PBEsol gives wurtzite AlN alloyed with Sr and Hf at 12.5% and 12.5% of the cation sites, respectively (cell and ions relaxed to zero stress, single Al<sub>36</sub>Sr<sub>6</sub>Hf<sub>6</sub>N<sub>48</sub> SQS cell) (remark: the same calculation in r2SCAN+rVV10 missed its lab check) a piezoelectric coupling coefficient k<sub>t</sub>^2 of 7.3 %.
ωB97M-V//ωB97X-D3(BJ) predicts that Ta(CH<sub>3</sub>)<sub>3</sub>Cl<sub>2</sub> + PH<sub>3</sub> → Ta(CH<sub>3</sub>)<sub>3</sub>(PH<sub>2</sub>)Cl + HCl (gas-phase protonolysis) (remark: this method missed its lab check on transition metals' reaction enthalpies) has an enthalpy of reaction at 298 K of 144.3 kJ mol⁻¹, a ΔG of reaction at 100 °C and 1 bar of 142.4 kJ mol⁻¹, a ΔG of reaction at 200 °C and 1 bar of 141.0 kJ mol⁻¹, a ΔG of reaction at 300 °C and 1 bar of 139.2 kJ mol⁻¹ and a ΔG of reaction at 400 °C and 1 bar of 137.3 kJ mol⁻¹.
PBE0-D3(BJ) on r2SCAN+rVV10 geometries predicts that the reaction Zn-O + HF → Zn-F + H-O of one molecule with one Zn-O bond in Zn<sub>2</sub>SiO<sub>4</sub> with an amorphous structure (one typical site: 1.95 Å bond, attacked Zn with 4 O neighbors, leaving O with 1 Si and 2 Zn neighbors, angles to the bond 109° and 135°) (remark: a learned potential made the glass; the attacked bond doesn't fully break) has a computed zone-center band gap of the reacted supercell of 4.92 eV.
BEEF-vdW on rev-vdW-DF2 geometries gives an ordered monolayer of the carboxylic acid C7H6O2 (R-COOH → RCOO* + ½ H2, R = phenyl) on bare Ir(111) surface (remark: not checked against measurements; a thicker slab probably binds a little more strongly; a small difference, which magnifies errors) a ΔE<sub>rxn</sub> per additional molecule for a coverage change from 3.93 to 4.49 nm⁻² (exothermic if negative) of 0.1 eV and a ΔE<sub>rxn</sub> per additional molecule for a coverage change from 4.49 to 5.24 nm⁻² (exothermic if negative) of 0.0 eV.
one-shot HSE06 on r2SCAN+rVV10 orbitals and geometries gives a free-standing (110) film of 10 cation layers cut from zinc blende (F-43m) GaN (indexed on a 4.5 × 4.5 × 4.5 Å cell, 2×2 cell, with 3 H2O taken up on each face per 57 Å² cell) (remark: the same calculation in r2SCAN+rVV10 missed its lab check) a specific surface energy (mean of both faces, relative to the crystal and free H2O at 0 K) of 0.03 J/m2 and a ΔE<sub>ads</sub> per H<sub>2</sub>O vs. the bare slab (exothermic if negative) of -2.268 eV.
ωB97X-D3(BJ) predicts that gaseous P(NHMe)3 (name: tris(methylamino)phosphine) has a stockholder (Hirshfeld) charge on P of 0.19 e, a least positive Hirshfeld charge on one methylamido ligand of -0.07 e and a most positive Hirshfeld charge on one methylamido ligand of -0.05 e.
HSE06-D3(BJ)//r2SCAN+rVV10 predicts that the etch step *TiBr + HBr(g) → *TiBr-Br + H (on 1 O) (HBr splitting its H-Br bond; once the site has reacted with 1 HBr) on clean TiO<sub>2</sub>-terminated (001) surface of tetragonal SrTiO<sub>3</sub> (surface unit cell of 1.21 nm²) (remark: not checked against measurements) has an adsorption energy E<sub>ads</sub> prior to reaction, with negative values for exothermic adsorption of -0.63 eV.
HSE06 on r2SCAN geometries gives an In atom (bonded to 6 O; to 5 O without the defect; 3.85 Å from the defect) at an O vacancy (charge 0; the missing O was bonded to 2 In and 2 Ga; nearest metals In at 1.7 Å, Ga at 1.7 Å, In at 2.1 Å, Ga at 2.9 Å and Ga at 3.6 Å) in amorphous In-Ga oxide (In:Ga = 2:1) (remark: such values missed their lab check, which had only other elements; a learned potential made the glass; includes a lasting rearrangement of the glass) a ¹¹⁵In nuclear quadrupole coupling constant (C_Q) of 115 MHz.
transition-state theory with Eckart tunneling on ωB97M-V//ωB97X-D3(BJ) predicts that SiI<sub>2</sub>(OCH<sub>3</sub>)<sub>2</sub> + HI → SiI<sub>3</sub>OCH<sub>3</sub> + CH<sub>3</sub>OH (gas-phase protonolysis) (remark: this method missed its lab check on rates) has a decadic logarithm of the reaction rate constant in cm³ per molecule per second at 100 °C in the high-pressure limit of -26.8, a decadic logarithm of the reaction rate constant in cm³ per molecule per second at 200 °C in the high-pressure limit of -24.1, a decadic logarithm of the reaction rate constant in cm³ per molecule per second at 300 °C in the high-pressure limit of -22.4 and a decadic logarithm of the reaction rate constant in cm³ per molecule per second at 400 °C in the high-pressure limit of -21.1.
r2SCAN on r2SCAN+rVV10 geometries gives an O atom (bonded to C, and to Zr of the surface; one of 2 alike) of intact adsorbed CO2 on clean m-ZrO<sub>2</sub>(-111) (adsorbate coverage of 0.75 per nm²) a Bader charge on O in the ground state of -1.23 e, a net Bader charge of the core-ionized oxygen atom, core-hole charge included of -0.71 e, a ΔN<sub>Bader</sub> of the adsorbate (core-hole state minus ground state, overestimates charge transfer) of 0.37 and a spread of initial-state O 1s binding-energy shifts over like sites (maximum minus minimum) of 0.11 eV.
PBEsol on r2SCAN+rVV10 geometries gives a substrate-free Hf<sub>0.5</sub>Zr<sub>0.5</sub>O<sub>2</sub> film with a thickness of 6 cation layers, cut parallel to the (010) plane of the polar Pca21 crystal (polar axis c, Hf and Zr in alternate planes, 2×1 cell, bare, doped with 1 Sr for Hf and 1 O vacancy per 53 Å² cell, dopants in the second cation layer) (remark: not checked against measurements) an E<sub>sol</sub> vs. SrO (rock salt, consumed) and HfO<sub>2</sub> (monoclinic, released) of 0.084 eV per Sr and an E<sub>vac</sub> offset change vs. undoped film (dopant-side face − far face) of -0.71 eV.
ωB97M-V//ωB97X-D3(BJ) gives the gas-phase dissociative ionization e⁻ + CoEt(CO)4 → CoEt(CO)3⁺ + CO + 2 e⁻ (remark: not checked against measurements; far from the other functionals; the double hybrid and the other functionals disagree) a thermochemical threshold at 0 K of 7.66 eV.
DD-PBE0 on HSE06 geometries predicts that Y at the Hf position next to an interstitial Li atom in monoclinic HfO<sub>2</sub> (charge +1, spin 1/2, about C1 symmetry, nucleus: Hf with 7 O at 2.03 to 2.23 Å, 2.23 Å from the atom with the most spin) (remark: a lower, rearranged state exists) has a site spin magnetisation (Voronoi-cell integration) of -0.011 electrons.
optB86b-vdW predicts that a single sheet of InS in the GaSe structure type on a polar single sheet of In<sub>2</sub>S<sub>3</sub> in the α-In<sub>2</sub>Se<sub>3</sub> structure type (1×1 on 1×1 supercell, polar layer strained to match, its dipole pointing toward the GaSe-type InS on its fourfold side) (remark: not checked against measurements) has an interlayer distance between facing atomic planes of 2.910 Å and a voltage of the top-side vacuum with respect to the bottom-side vacuum of 1.436 V.
RPBE on r2SCAN geometries predicts that vacancy-mediated Fe diffusion in cubic AlOs [No. 221] (substituting for Al, as a complex with a vacant Al site) (remark: not checked against measurements; in the lowest pair an atom of Os has filled the Al vacancy and left its own site empty) has a solute–vacancy binding enthalpy at 0 K (positive when the pair is bound) of 0.02 eV.
r2SCAN+rVV10 gives the short-circuited IrO<sub>2</sub>(100)/Pca2_1-Hf<sub>0.5</sub>Zr<sub>0.5</sub>O<sub>2</sub>(001)/IrO<sub>2</sub>(100) heterostructure with each electrode terminated by its O plane (8 cation planes thick, ordered alloy, rutile IrO2 strained to fit the film, abrupt single-domain model, polarization counted from cubic fluorite, with 1 O added for each outermost cation at its top interface, polarized toward the top interface, at the interface that the polarization points toward) (remark: not checked against measurements; the film reconstructed here) a N<sub>contacts</sub>/A for Hf(film)–Ir(electrode) of 5.0 per nm², a shortest Hf(film)–Ir(electrode) distance of 3.34 Å and an avg. contact length, film Hf to electrode Ir of 3.50 Å.
HSE06 on r2SCAN geometries predicts that an In atom (bonded to 5 O at 2.01 to 2.50 Å) in amorphous multicomponent oxide with In, Ga and Zn cations in a mole ratio of 5:1:3 (non-defective cell, melt-quench realization 5) (remark: such values missed their lab check, which had only other elements; a learned potential made the glass) has a ¹¹⁵In nuclear quadrupole coupling constant (C_Q) of 339 MHz.
r2SCAN+rVV10 predicts that one NO molecule in porous organosilica glass (SiCOH) with Me/Si = 2/3 (simulation cell: Si<sub>27</sub>C<sub>18</sub>O<sub>45</sub>H<sub>54</sub>) (static, min.-energy site, 1 cell, d(center–nearest atom) = 2.78 Å in pristine glass, min. contact d(O···H) = 2.70 Å) (remark: the glass is a bond-switching model; the search can miss sites where the gas takes an electron or reacts) has a highest harmonic eigenfrequency of the guest with the glass immobilised of 1970 cm⁻¹, a 2nd highest harmonic normal-mode frequency of the gas species with the glass network fixed of 140 cm⁻¹, a guest harm. vib. freq. (3rd highest, glass fixed) of 90 cm⁻¹, a harmonic wavenumber ν̃ of the 4th highest guest mode in a rigid glass matrix of 80 cm⁻¹ and a harmonic wavenumber ν̃ of the 5th highest guest mode in a rigid glass matrix of 60 cm⁻¹.
r2SCAN predicts that cubic AlNi<sub>3</sub> [No. 221] (L12, (111)[-1-12] shear, remaining stress components relaxed to zero) (remark: past the first instability in PBEsol) has a true shear stress at a shear strain of 17.5% of 15.9 GPa, a true shear stress at a shear strain of 21% of 17.9 GPa, a true shear stress at a shear strain of 24.5% of 18.9 GPa, a true shear stress at a shear strain of 28% of 19.2 GPa and a true shear stress at a shear strain of 31.5% of 18.7 GPa.
r2SCAN with HSE06 band edges gives Ir at the Al position in monoclinic Al<sub>7</sub>GaN<sub>8</sub> [No. 8] (ordered compound, not a random alloy, Wyckoff site 4b, 4 × N at d<sub>avg</sub> = 1.89 Å) (remark: a charge may not be stable) a minimum stable charge state of -3 e.
PBEsol on HSE06 geometries gives Y at the Al position next to the O self-interstitial in sapphire (Al<sub>2</sub>O<sub>3</sub>) (charge +2, spin 1, about C1 symmetry, nucleus: O with 1 O at 1.38 Å, 1 Al at 1.81 Å and 1 Y at 2.37 Å, part of the defect, 3.97 Å from the atom with the most spin) a ¹⁷O isotropic hyperfine coupling constant of -45.7 MHz, a ¹⁷O anisotropic hfi parameter (A∥ − a)/2 of -24.7 MHz, a quadrupolar coupling constant χ of oxygen-17 of -16.5 MHz and a site spin magnetisation (Voronoi-cell integration) of 0.288 electrons.
HSE06 ΔSCF predicts that an As atom (bonded to 1 Ga at 2.52 Å and 2 In at 2.59 to 2.63 Å; 2.7 Å from the defect's centre; 1.9 Å into the In0.5Ga0.5As from the interface) at a Ga dangling bond (backed by two As and one O) with Si in place of the Ga (charge 0; 0.2 Å into the In0.5Ga0.5As from the interface) in a stack of cation-terminated In<sub>0.5</sub>Ga<sub>0.5</sub>As(001) capped with Al<sub>2</sub>O<sub>3</sub> (remark: atoms' shifts narrowly missed their lab check; one small model of the interface; the alloy is an ordered stand-in) has an As 3d core-level shift relative to the same atom in the defect-free structure of -0.13 eV.
rev-vdW-DF2 predicts that CH<sub>2</sub>N(CH<sub>2</sub>)CH<sub>2</sub>* → CH<sub>2</sub>N(CH)CH<sub>2</sub>* + H* on Pt(111) (remark: not checked against measurements) has a ΔE of reaction with adsorbates at infinite separation of 0.89 eV.
HSE06 predicts that Mg at the In position next to N at the O position in cubic In<sub>2</sub>O<sub>3</sub> (charge +2, spin 1, on the In site with 6 O at a mean 2.19 Å, about C1 symmetry, nucleus: O with 4 In at 2.16 to 2.23 Å, 2.84 Å from the atom with the most spin) has a ¹⁷O isotropic hyperfine coupling constant of -4.31 MHz, a ¹⁷O anisotropic hfi parameter (A∥ − a)/2 of -1.88 MHz, a quadrupolar coupling constant χ of oxygen-17 of -1.05 MHz, an electric field gradient asymmetry parameter of 0.44, a site spin magnetisation (Voronoi-cell integration) of 0.030 electrons and a PAW-sphere s spin population of the atom of 0.001 electrons.